First-principles data

According to r²SCAN, Au4CuAgSn6 in P3m1 has a density of 10.39 g/cm³, a mean distance to the nearest neighbour of 2.765 Å, a lattice constant a of 4.324 Å, a lattice constant c of 16.49 Å, a mean distance from Cu to its 8 nearest neighbours of 2.717 Å and a mean distance from Ag to its 8 nearest neighbours of 2.852 Å.
At the PBEsol level, Mg2ZnS3 in I-4m2 shows a density of 2.720 g/cm³, a mean distance to the nearest neighbour of 2.389 Å and a mean distance from Mg to its 4 nearest neighbours of 2.435 Å.
According to PBE, In8As3PSb4 in P3m1 has a density of 5.288 g/cm³, a mean distance to the nearest neighbour of 2.705 Å, a lattice constant a of 9.009 Å, a lattice constant c of 7.421 Å, a mean distance from P to its 4 nearest neighbours of 2.650 Å and a mean distance from As to its 4 nearest neighbours of 2.728 Å.
At the PBE level, ZnHfO3 in C2/m shows a density of 7.600 g/cm³, a mean distance to the nearest neighbour of 1.987 Å, a lattice constant a of 13.17 Å, a lattice constant b of 3.254 Å, a lattice constant c of 6.146 Å and a β of the conventional cell of 104.5 °.
According to PBEsol, AlInGaAs3 in P1 has a density of 4.939 g/cm³, a mean distance to the nearest neighbour of 2.479 Å, a lattice constant a of 7.100 Å, a lattice constant b of 7.105 Å, a lattice constant c of 7.112 Å and a mean distance from In to its 4 nearest neighbours of 2.623 Å.
At the r²SCAN level, Ga2Al4P2Sb3As in P1 shows a density of 4.162 g/cm³, a mean distance to the nearest neighbour of 2.452 Å, a lattice constant a of 7.151 Å, a lattice constant b of 7.152 Å, a lattice constant c of 7.155 Å and a mean distance from As to its 4 nearest neighbours of 2.485 Å.
According to PBEsol, ordered Na0.5Li0.5H in P4/mmm has a density of 1.198 g/cm³, a mean distance to the nearest neighbour of 2.224 Å, a mean distance from Li to its 6 nearest neighbours of 2.229 Å and a mean distance from Na to its 6 nearest neighbours of 2.229 Å.
According to PBE, SiGeN2O in Cc has a density of 3.647 g/cm³, a mean distance to the nearest neighbour of 1.708 Å, a lattice constant a of 9.212 Å, a lattice constant b of 5.687 Å, a lattice constant c of 5.032 Å and a β of the conventional cell of 90.72 °.